Computed values

Hf2Pd (I4/mmm) / r2SCAN+rVV10 / E_form: -0.52 eV/atom
LiSbTe2 (R-3m) / r2SCAN+rVV10 / E_form: -0.50 eV/atom
CsCu2S2 (Imm2) / r2SCAN+rVV10 / E_form: -0.69 eV/atom
CdCl2 (R-3m) / HSE06+D3 / E_form: -1.30 eV/atom [expt.: formation enthalpy -391.5 kJ/mol, or -1.353 eV/atom (298 K)]
Pt3Y5 (P6_3/mcm) / DFT-r2SCAN / E_form: -1.05 eV/atom
LaRhSb (Pnma) / r2SCAN+rVV10 / E_form: -1.10 eV/atom
Cs2F6KSb (R3m) / r2SCAN+U / E_form: -2.81 eV/atom
ordered Cd0.5Zn0.5GeO3 (C2/c) / DFT-r2SCAN / E_form: -1.70 eV/atom